Simulation summary

Al, thin film exposing the (0001) face, t ≈ 7 Å, outermost Al atoms replaced with In by DFT-PBE (remark: doubtful) → electronic DOS in a window of about ±0.2 eV centered on the Fermi energy 0.418 states/eV per atom
BeGePAs (space group R3m) by DFT-PBEsol → lattice constant a 3.752 angstrom, c-axis length 18.17 angstrom, theoretical density 4.217 g/cc, average nearest-neighbor distance ⟨dNN⟩ 2.238 angstrom, separation of the closest pair of atoms 2.173 angstrom
NiH (space group Fm-3m), (001) surface, 9.2 Å film by DFT (LDA) (remark: doubtful: it includes the strain energy of another functional's geometry) → surface energy 1.76 J m⁻²
VTa₄C₅ (space group Immm), (010) face, slab thickness = 4.4 Å by DFT-PBE (remark: doubtful: it includes the strain energy of another functional's geometry) → surface energy 1.70 J m⁻²
LiH₂N (space group P4₂/ncm), point defect Mn(Li), x_Mn = 6.25% by PBE+D3(BJ) → lattice constant a 3.578 angstrom, c-axis length 8.984 angstrom, doped-site bond distance d_avg, averaged over the 8 nearest neighbours 2.310 angstrom, volume change per atom 3.241 %
TaWS4 (space group Cm), sheet, 1 layer by PET-OMAD-S (machine-learned potential) (remark: doubtful: it includes the strain energy of another functional's geometry) → E_form -1.01 eV/atom
CrCuS₂ (space group R3m), point defect Cl(S) (4-fold site), on 1 of 14 sublattice sites by DFT-PBEsol (remark: doubtful: the moment doesn't fit the electron count, so bands are partly filled on this k-mesh) → total spin magnetic moment of the cell 20.38 Bohr magnetons, highest spin moment of any atom 2.760 Bohr magnetons
W₂RuZr₃Si₃, thin film exposing the (010) face, t_film ≈ 12 Å, surface ∥ parent {10-10}_hex by PBEsol+SOC → computed VBM–CBM gap 0.00 eV